DFT results

Compound & System & Theory & Remark & Minimum Ir-Ir interatomic distance in the cluster [Å] & Shortest interatomic distance to O in the surface [Å] & Bader net charge on the supported cluster (positive = electron-deficient) [e] & Cluster-projected net spin moment, Hirshfeld scheme [μ_B] & Adhesion energy from a single-point free-cluster reference at the supported geometry (positive if bound) [eV] \\
\hline
Ir5 cluster adsorbed on the clean (-111) surface of monoclinic ZrO$_{2}$ & lowest-energy flat-lying configuration & r2SCAN+rVV10 & the flat form isn't level & 2.36 & 1.94 & -0.13 & 4.8 & 7.53 \\